DFT results

formula	space group	system	functional	remark	formation enthalpy [eV atom⁻¹]
Pb1 S6 Ta1 V1	-	isolated sheet	LDA	-	-0.71
monoclinic Hf1 Pt1 S2 Se2	P2/m	-	PBE	doubtful: it includes the strain energy of another functional's geometry	-0.84
rhombohedral C1 Si1 Ta1 W1	R3m	-	TPSS	doubtful: it includes the strain energy of another functional's geometry	-0.15
hexagonal As2 Hf3 S3	P-62m	-	PET-OMAD-S (machine-learned potential)	-	-1.16
Cd5SeTe4	I-4	-	LDA	doubtful: it includes the strain energy of another functional's geometry	-0.39
tetragonal Ag1 Li1 Sb2 Sn1	P-4m2	-	WC	-	-0.10
monoclinic As2 In6 P1 Sb3	Pm	-	RPBE	doubtful: it includes the strain energy of another functional's geometry	-0.15
orthorhombic O6 Sn1 Sr2 Zr1	Amm2	-	vdW-DF	doubtful: it includes the strain energy of another functional's geometry	-2.88